Computed values

According to DFT-r2SCAN, BaPbTeO6 [#149] has a modulus of elasticity in shear of 34.4 GPa, a tensile modulus of 90.7 GPa, a Poisson's ratio of 0.32, a mass density of 6.29 g cm⁻³, a K of 76.6 GPa and a universal anisotropy of 1.1. According to DFT-r2SCAN, Sr8Rh3TaO16 [#82] has a modulus of elasticity in shear of 62.0 GPa, a tensile modulus of 162 GPa, a Poisson's ratio of 0.30, a mass density of 6.17 g cm⁻³, a K of 137 GPa and a universal anisotropy of 0.32.